- a free-standing (112) film of 8 cation layers cut from tetragonal (P42/nmc) ZrO2, indexed on a 3.6 × 3.6 × 5.2 Å cell, at +3% biaxial strain, bare: r2SCAN+rVV10 (remark: this method missed its lab check; it may have no barrier to the lower form; only metastable) cation interlayer relaxation Δd_1,2 vs. bulk (counted from the surface inward, top and bottom averaged) -21.9 %, cation interlayer relaxation Δd_2,3 vs. bulk (counted from the surface inward, top and bottom averaged) 11.1 %, cation interlayer relaxation Δd_3,4 vs. bulk (counted from the surface inward, top and bottom averaged) -5.4 %, cation interlayer relaxation Δd_4,5 vs. bulk (counted from the surface inward, top and bottom averaged) 1.5 %
- free-standing (-101) slab of monoclinic (P21/c) Hf0.5Zr0.5O2 with 8 cation layers, Hf and Zr on alternating planes, each surface covered with 1 HCl per 35 Å² cell: r2SCAN+rVV10 (remark: not checked against measurements) cation interlayer relaxation Δd_1,2 vs. bulk (counted from the surface inward, top and bottom averaged) -5.4 %, cation interlayer relaxation Δd_2,3 vs. bulk (counted from the surface inward, top and bottom averaged) 3.5 %, cation interlayer relaxation Δd_3,4 vs. bulk (counted from the surface inward, top and bottom averaged) 0.4 %, cation interlayer relaxation Δd_4,5 vs. bulk (counted from the surface inward, top and bottom averaged) 0.0 %